First-principles data

crystal; case; method; remark; result
La(iPrCp)3 adsorbed on α-cristobalite SiO2(101) with 4.9 single silanols per nm²; coverage 0.61 per nm², intact; r2SCAN+rVV10; -; deformation energy of the surface 0.32 eV
Ta(NMe2)5 adsorbed on bare hexagonal La2O3(0001); coverage 0.83 per nm², intact; r2SCAN+rVV10; -; "deformation energy of the surface 1.48 eV; deformation energy of the adsorbate 2.81 eV; interaction energy of the deformed adsorbate and surface -5.65 eV; nonlocal dispersion term of the adsorption energy -1.13 eV"
PCl3 on clean monoclinic HfO2(-111); coverage 0.76 per nm², intact; r2SCAN+rVV10; at best metastable, as a reacted form is lower in r2SCAN+rVV10; "deformation energy of the surface 1.19 eV; deformation energy of the adsorbate 1.30 eV; interaction energy of the deformed adsorbate and surface -3.61 eV; nonlocal dispersion term of the adsorption energy -0.43 eV; zero-point energy change on adsorption 0.02 eV; highest harmonic wavenumber of the adsorbate 650 cm-1"
CHF3/InP(110), clean surface; coverage 0.68 per nm², intact; r2SCAN+rVV10; -; "deformation energy of the surface 0.01 eV; deformation energy of the adsorbate 0.02 eV; interaction energy of the deformed adsorbate and surface -0.39 eV; nonlocal dispersion term of the adsorption energy -0.15 eV; zero-point energy change on adsorption 0.01 eV; highest harmonic wavenumber of the adsorbate 3117 cm-1"
AlMe2(O-i-Pr) on the bare Al(111) surface; coverage 0.91 per nm², intact; r2SCAN+rVV10; -; "deformation energy of the surface 0.15 eV; deformation energy of the adsorbate 0.95 eV; interaction energy of the deformed adsorbate and surface -2.69 eV; nonlocal dispersion term of the adsorption energy -0.47 eV"
ZrCl4 adsorption on TiN(111) carrying a complete F overlayer in the positions of the next N plane; coverage 1.08 per nm², intact; r2SCAN+rVV10; "an idealized termination; at best metastable, as a reacted form is lower in r2SCAN+rVV10"; "deformation energy of the surface 0.01 eV; deformation energy of the adsorbate 0.01 eV; interaction energy of the deformed adsorbate and surface -0.46 eV; nonlocal dispersion term of the adsorption energy -0.36 eV; zero-point energy change on adsorption 0.01 eV; highest harmonic wavenumber of the adsorbate 424 cm-1"
adsorbed BF3 on Si(111):Cl with every surface Si site bearing one Cl; coverage 0.87 per nm², intact; r2SCAN+rVV10; -; "deformation energy of the surface 0.00 eV; deformation energy of the adsorbate 0.00 eV; interaction energy of the deformed adsorbate and surface -0.19 eV; nonlocal dispersion term of the adsorption energy -0.12 eV; zero-point energy change on adsorption 0.01 eV; highest harmonic wavenumber of the adsorbate 1451 cm-1"
Hf(NMe2)4 adsorbed on fluorinated bixbyite In2O3(111), with 10.1 F per nm²; coverage 0.56 per nm², intact; r2SCAN+rVV10; "the gap nearly closes, so it's sensitive to the cell and method; one of several forms of this termination; a bond of the surface opens"; "deformation energy of the surface 2.16 eV; deformation energy of the adsorbate 2.15 eV; interaction energy of the deformed adsorbate and surface -7.58 eV; nonlocal dispersion term of the adsorption energy -0.95 eV"
Ti(OiPr)4 adsorbed on bare Si0.5Ge0.5(100), with buckled dimers (p(2×2)); coverage 0.41 per nm², intact; r2SCAN+rVV10; one random arrangement of the alloy; "deformation energy of the surface 0.89 eV; deformation energy of the adsorbate 1.81 eV; interaction energy of the deformed adsorbate and surface -5.43 eV; nonlocal dispersion term of the adsorption energy -0.90 eV"
B2H6 on a GaN(0001) slab with OH on three out of four top Ga atoms and H2O on the others; coverage 0.95 per nm², intact; r2SCAN+rVV10; "the slab has an unscreened polarization field; the surface is metastable, as it has a lower form; at best metastable, as a reacted form is lower in r2SCAN+rVV10"; "deformation energy of the surface 0.01 eV; deformation energy of the adsorbate 0.00 eV; interaction energy of the deformed adsorbate and surface -0.32 eV; nonlocal dispersion term of the adsorption energy -0.17 eV"
adsorbed (CH3)3In on a bare TiC(100) surface; coverage 0.82 per nm², intact; r2SCAN+rVV10; at best metastable, as a reacted form is lower in r2SCAN+rVV10; "deformation energy of the surface 0.08 eV; deformation energy of the adsorbate 0.42 eV; interaction energy of the deformed adsorbate and surface -1.96 eV; nonlocal dispersion term of the adsorption energy -0.52 eV"
atomic N adsorbed on AlN(10-10), with one F on each top Al and one H on each top N; coverage 1.08 per nm²; r2SCAN+rVV10; a bond of the surface opens; "deformation energy of the surface 5.88 eV; interaction energy of the deformed adsorbate and surface -7.74 eV; nonlocal dispersion term of the adsorption energy -0.10 eV; zero-point energy change on adsorption 0.13 eV; highest harmonic wavenumber of the adsorbate 1199 cm-1"
WF6/TaC(100), clean surface; coverage 0.78 per nm², intact; r2SCAN+rVV10; -; "deformation energy of the surface 0.94 eV; deformation energy of the adsorbate 5.38 eV; interaction energy of the deformed adsorbate and surface -9.98 eV; nonlocal dispersion term of the adsorption energy -0.56 eV"
pyridine adsorbed on bare Ge(111), with adatoms and rest atoms (2×2); coverage 0.60 per nm², intact; r2SCAN+rVV10; -; "deformation energy of the surface 0.93 eV; deformation energy of the adsorbate 0.04 eV; interaction energy of the deformed adsorbate and surface -1.77 eV; nonlocal dispersion term of the adsorption energy -0.30 eV"
Si2H6 on the fluorinated (111) surface of bixbyite Y2O3 carrying 3.1 bridging F atoms per nm²; coverage 0.52 per nm², intact; r2SCAN+rVV10; -; "deformation energy of the surface 0.37 eV; deformation energy of the adsorbate 1.18 eV; interaction energy of the deformed adsorbate and surface -2.32 eV; nonlocal dispersion term of the adsorption energy -0.33 eV"
aniline adsorbed on β-Si3N4(0001) with 6.0 Cl and 6.0 NH per nm²; coverage 0.67 per nm², intact; r2SCAN+rVV10; -; "deformation energy of the surface 0.00 eV; deformation energy of the adsorbate 0.00 eV; interaction energy of the deformed adsorbate and surface -0.41 eV; nonlocal dispersion term of the adsorption energy -0.27 eV"
CH4/GaP(110), clean surface; coverage 0.80 per nm², intact; r2SCAN+rVV10; -; "deformation energy of the surface 0.00 eV; deformation energy of the adsorbate 0.01 eV; interaction energy of the deformed adsorbate and surface -0.21 eV; nonlocal dispersion term of the adsorption energy -0.11 eV; zero-point energy change on adsorption 0.02 eV; highest harmonic wavenumber of the adsorbate 3153 cm-1"
HBr on fluorinated rutile GeO2(110) (5.6 terminal F and 5.6 bridging F per nm²); coverage 0.93 per nm², intact; r2SCAN+rVV10; -; "deformation energy of the surface 0.01 eV; deformation energy of the adsorbate 0.00 eV; interaction energy of the deformed adsorbate and surface -0.28 eV; nonlocal dispersion term of the adsorption energy -0.12 eV; zero-point energy change on adsorption 0.03 eV; highest harmonic wavenumber of the adsorbate 2593 cm-1"
SiH2I2 on clean Ni(111); coverage 1.20 per nm², intact; r2SCAN+rVV10; at best metastable, as a reacted form is lower in r2SCAN+rVV10; "deformation energy of the surface 0.07 eV; deformation energy of the adsorbate 0.15 eV; interaction energy of the deformed adsorbate and surface -1.42 eV; nonlocal dispersion term of the adsorption energy -0.66 eV; zero-point energy change on adsorption -0.04 eV; highest harmonic wavenumber of the adsorbate 2224 cm-1"
atomic N adsorbed on fluorinated anatase TiO2(001), with 4.7 terminal F per nm²; coverage 0.78 per nm²; r2SCAN+rVV10; "the real surface's reconstruction is left out; a bond of the surface opens"; "deformation energy of the surface 3.13 eV; interaction energy of the deformed adsorbate and surface -4.96 eV; nonlocal dispersion term of the adsorption energy -0.13 eV; zero-point energy change on adsorption 0.11 eV; highest harmonic wavenumber of the adsorbate 1239 cm-1"
EtSH adsorbed on bare zinc-blende ZnS(110); coverage 0.82 per nm², intact; r2SCAN+rVV10; -; "deformation energy of the surface 0.25 eV; deformation energy of the adsorbate 0.01 eV; interaction energy of the deformed adsorbate and surface -1.31 eV; nonlocal dispersion term of the adsorption energy -0.26 eV"
MoCl5 adsorbed on hydroxylated wurtzite ZnO(0001), with 5.6 bridging OH per nm²; coverage 0.92 per nm², intact; r2SCAN+rVV10; "partly dissociated, with a bond stretched by over 18%; the slab has an unscreened polarization field; at best metastable, as a reacted form is lower in r2SCAN+rVV10; a bond of the surface opens"; "deformation energy of the surface 3.81 eV; deformation energy of the adsorbate 2.32 eV; interaction energy of the deformed adsorbate and surface -10.95 eV; nonlocal dispersion term of the adsorption energy -0.48 eV; zero-point energy change on adsorption 0.03 eV; highest harmonic wavenumber of the adsorbate 379 cm-1"
HBr adsorbed on bare Au(111); coverage 0.86 per nm², intact; r2SCAN+rVV10; the real surface's reconstruction is left out; "deformation energy of the surface 0.00 eV; deformation energy of the adsorbate 0.03 eV; interaction energy of the deformed adsorbate and surface -0.36 eV; nonlocal dispersion term of the adsorption energy -0.18 eV; zero-point energy change on adsorption 0.00 eV; highest harmonic wavenumber of the adsorbate 2010 cm-1"
Si(OEt)4 adsorbed on θ-TaN(0001), with a full layer of NH in the places of the next N; coverage 1.12 per nm², intact; r2SCAN+rVV10; an idealized termination; "deformation energy of the surface 0.03 eV; deformation energy of the adsorbate 0.03 eV; interaction energy of the deformed adsorbate and surface -0.96 eV; nonlocal dispersion term of the adsorption energy -0.73 eV"